r²SCAN+rVV10 predicts that a surface Al atom (bonded to 6 Ni and 2 Al, and to N of the adsorbate; 0.3 Å above the adsorbate-free surface's top heavy atom) beside intact adsorbed NMe3 on clean NiAl(110) (coverage 1.08 per nm²) has a smallest bond length d(Al–Ni) of 2.52 angstrom, a largest bond length d(Al–Ni) of 2.80 angstrom, an Al-Al bond distance of 2.89 angstrom and an aluminum–nitrogen bond distance to the adsorbate of 2.20 angstrom.